We ran r²SCAN+rVV10 on a surface O atom (bonded to H and Si, and to V of the adsorbate; donating an H bond to O; 0.3 Å below the adsorbate-free surface's top heavy atom) beside intact adsorbed VOCl3 on (101) surface of α-cristobalite SiO2 with a single-silanol density of 4.9 nm⁻² (coverage 0.61 per nm²) and found that its bond length O-H is 0.98 Å, its bond length O-Si is 1.67 Å, its bond length O-V (to the adsorbate) is 2.25 Å and its hydrogen-bond length from H to its acceptor (donated to O) is 2.15 Å.

When a surface O atom (bonded to H and Hf, and to Hf of the adsorbate; donating an H bond to Br; 0.1 Å above the adsorbate-free surface's top heavy atom) beside reacted HfBr4 (split into Br3Hf (on Hf and O) and Br (on Hf)) on OH-terminated m-HfO2(-111) (terminal OH: 2.3 nm⁻², bridging OH: 2.3 nm⁻²) (coverage 0.76 per nm²) is calculated with r²SCAN+rVV10 (remark: other products may be lower), the bond length O-H is 1.00 Å, the bond length O-Hf is 2.14 Å, the bond length O-Hf (to the adsorbate) is 1.98 Å and the hydrogen-bond length from H to its acceptor (donated to Br) is 2.11 Å.

We ran r²SCAN+rVV10 on a surface O atom (bonded to H and In; donating an H bond to O; 0.4 Å above the adsorbate-free surface's top heavy atom) beside intact adsorbed SiMe2(NMe2)2 on amorphous InGaZnO4 with 6.9 OH per nm² (coverage 0.86 per nm²) (remark: one small patch, and a learned potential made the glass; the surface is metastable, as it has a lower form; a bond of the surface opens) and found that its bond length O-H is 0.97 Å, its bond length O-In is 2.03 Å and its hydrogen-bond length from H to its acceptor (donated to O) is 2.18 Å.

When a surface O atom (bonded to H and 2 Al, and to Al of the adsorbate; donating an H bond to O; 0.1 Å below the adsorbate-free surface's top heavy atom) beside the adsorbed product of the step O-AlMe2* + O3 → O-AlMe(OOOMe)* (earlier: AlMe3 monomer binds at O-H and loses Me as CH4) on hydroxylated α-Al2O3(0001) surface with 15.3 bridging OH groups per nm² (coverage 0.73 per nm²) is calculated with r²SCAN+rVV10 (remark: the product may have lower forms), the bond length O-H is 0.97 Å, the shortest bond length O-Al is 1.87 Å, the longest bond length O-Al is 1.93 Å, the bond length O-Al (to the adsorbate) is 2.23 Å and the hydrogen-bond length from H to its acceptor (donated to O) is 1.87 Å.